First-principles data

Q: What does OFR2 give for substitutional Ge on the C site (Ge_{C}) in YbNi2B2C (ytterbium nickel borocarbide) in I4/mmm (1/5 substitution)?
A: The electronic density of states near the Fermi level (within about 0.4 eV) is 0.356 states/eV per atom.

Q: What does r2SCAN0 give for neutral O in an interstitial position (O_{i}) in CsAu3S2 in P-3m1 (36 atoms per supercell)?
A: The theoretical maximum gap around the Fermi energy is 3.493 eV and the theoretical energy separation between the highest filled and lowest empty states is 3.493 eV.

Task: estimate the HSE12s result for the (11-20) surface plane of LaSF (lanthanum sulfofluoride) in P-6m2 (8.2 Å thin film).
Answer: electron affinity χ 3.07 eV

Q: What does r2SCAN0 give for GeSi7 in Pmn21?
A: The theoretical maximum gap around the Fermi energy is 1.876 eV and the theoretical energy separation between the highest filled and lowest empty states is 1.876 eV.

Q: What does GGA-PBEsol give for Y3Zn2Al3 in Cmcm?
A: The electronic density of states near the Fermi level (within about 0.4 eV) is 0.700 states/eV per atom, the Voigt–Reuss–Hill shear modulus is 50.00 GPa, the VRH Young's modulus is 122.7 GPa, the VRH Poisson's ratio is 0.227, the vL (polycrystal) is 5.466 km/s and the transverse elastic wave velocity in the polycrystal is 3.248 km/s.

Q: What does r2SCAN+D3(BJ) give for a neutral Sr-on-Ra antisite in RaSr2S3 in P-3m1 (24-atom cell)?
A: The theoretical maximum gap around the Fermi energy is 2.757 eV and the theoretical energy separation between the highest filled and lowest empty states is 2.757 eV.

Task: estimate the r²SCAN result for Y8Ag2Ga(110) surface in C2/m (9.8 Å thin film).
Answer: surface formation energy 1.22 J/m²

Task: estimate the DFT-LDA result for WMo3S2Te6 in Cm.
Answer: theoretical maximum gap around the Fermi energy 0.474 eV and theoretical energy separation between the highest filled and lowest empty states 0.474 eV

Task: estimate the r²SCAN result for a neutral Hg vacancy (site 1 of 3) in Hg3Zn5S6Se2 in P3m1 (48-atom cell) (remark: doubtful).
Answer: theoretical maximum gap around the Fermi energy 0.700 eV

Task: estimate the PBEsol+D3(BJ) result for In5S7(110) surface in C2/m (3.6 Å thin film).
Answer: workfunction 4.88 eV

Task: estimate the GGA-PBEsol result for substitutional S on the O site (S_{O}) (site 2 of 3) in Ru2O5 in C2/c (1/20 substitution).
Answer: electronic density of states near the Fermi level (within about 0.4 eV) 0.638 states/eV per atom

Q: What does r2SCAN+D3(BJ)-ATM give for substitutional Cl on the S site (Cl_{S}) (site 6 of 7) in MgCd2Zn4S7 in Cm (1/14 substitution)?
A: The substitution energy is 1.34 eV.